Calculated properties

In4GaAs2Bi3 (space group I-4m2), (100) surface, 9.2 Å film by PBE (remark: doubtful) -> density of states N(E) averaged over approximately E_F ± 0.2 eV 0.076 states/eV per atom
ordered Zr0.2Ti0.8N (space group C2/m, no. 12), V_Ti⁰ (site 2 of 2), 30-atom cell, from the pure elements by r2SCAN -> energy of formation 2.86 eV
Hf1 Mo3 N6 Nb2 (space group P-6m2, no. 187), C_N (site 1 of 3), 16.7% C by TPSS -> density of states N(E) averaged over approximately E_F ± 0.4 eV 0.404 states/eV per atom
Mn (space group P4_132, no. 213), (001) slab, 7.4 Å film by LDA (remark: doubtful) -> average nearest-neighbor distance ⟨d_NN⟩ 2.202 angstrom, distance between the top and bottom atomic planes of the slab 6.398 angstrom, shortest nearest-neighbor distance 2.106 angstrom
O8 Si1 Sn1 Zn4 (space group I-4, no. 82), Li_Zn, 1 in 8 by PBE -> calculated largest spacing between adjacent energy levels near the Fermi level 2.112 eV, calculated energy gap between occupied and unoccupied states 0.000 eV
TiSnS3Se (space group Pm), sheet, 1 layer by SevenNet-l3i5 (machine-learned potential) (remark: doubtful: it includes the strain energy of another functional's geometry) -> formation enthalpy -0.79 eV atom⁻¹
ordered WGe0.25Si1.75 (space group Amm2, no. 38), H_i⁰, 36-atom cell by rSCAN -> density of states N(E) averaged over approximately E_F ± 0.4 eV 0.131 states/eV per atom
Co2 Cu1 Ni2 (space group R-3m, no. 166), (10-11) slab, 6.4 Å film by PBEsol -> average nearest-neighbor distance ⟨d_NN⟩ 2.371 angstrom, distance between the top and bottom atomic planes of the slab 5.554 angstrom, shortest nearest-neighbor distance 2.333 angstrom
BN (space group P-6m2), sheet, 1 layer by r2SCAN (remark: doubtful: it includes the strain energy of another functional's geometry) -> energy of cleavage 0.10 J/m2
Co1 Ni2 Si2 Ti1 (space group Pmc2_1, no. 26) by PET-OMat-S (machine-learned potential) -> volume per atom 12.3 A^3/atom
Hf6 O1 (space group P-31c, no. 163) by LDA (remark: doubtful: it includes the strain energy of another functional's geometry) -> formation enthalpy -0.92 eV atom⁻¹
Co1 Ru1 Si2 V2 (space group Pmn2_1, no. 31) by PBE -> volume per atom 12.9 A^3/atom